Simulation summary

Calculations on the (100) surface of TiCoAl in I4mm (5.6 Å film) with PBEsol+SOC yield a calculated electronic band gap of 0.00 eV.